First-principles data

reduced-density amorphous InGaZnO4 (ρ = 5.53 g cm⁻³), Zn atom (bonded to 5 O; to 4 O without the defect; 3.95 Å from the defect) at an O vacancy holding one H (charge -1; as H on metal; the missing O was bonded to 3 In and 1 Ga; nearest metals Ga at 2.0 Å, In at 2.2 Å, In at 2.3 Å, In at 2.7 Å and In at 3.0 Å) | HSE06 on r2SCAN geometries (remark: such values missed their lab check; a learned potential made the glass; metals trap two of the electrons, and in HSE06 such forms are almost never as stable as charge +1; the sign means little, as η is near 1) | ⁶⁷Zn quadrupolar coupling constant C_Q: 24.5 MHz